DFT results

We ran DFT (PBEsol) on a sheet of BaSnF4 (P4/nmm) (1 layer) and found that its CBM depth below vacuum is 1.45 eV. When In₃GaAlP₅ (Imm2) is calculated with DFT (PBEsol), the K0 is 74 GPa. We ran PET-MAD-S 1.6 (machine-learned potential) on ordered InP₀.₂As₀.₈ (I4̄m2) (remark: without LO-TO splitting) and found that its highest Γ-point phonon frequency is 302 cm-1. When a sheet of Sb3GaSe4Te2 (Cm) (1 layer) is calculated with r2SCAN+D4, the calculated E_gap is 0.39 eV. When a neutral Cl vacancy in TlCl (Fm-3m) (32-atom cell) is calculated with DFT-LDA (remark: doubtful), the cell spin magnetic moment is 0.481 μB and the largest atomic spin magnetic moment is 0.089 μB. We ran r2SCAN+D3(BJ)-ATM on HfZrS₂Te₂ (P3m1) and found that its formation energy per atom is -1.44 eV atom⁻¹. We ran PBE0@PBE on a ZrO₂(100) slab (P4₂/nmc) (9.1 Å thick film) and found that its IP is 6.62 eV. When Mg2SeS (P4/mmm) is calculated with DFT (PBE), the density is 3.425 g cm⁻³, the avg. NN distance rNN is 2.683 Å, the average distance from S to its 6 nearest neighbors is 2.685 Å and the average distance from Se to its 6 nearest neighbors is 2.685 Å.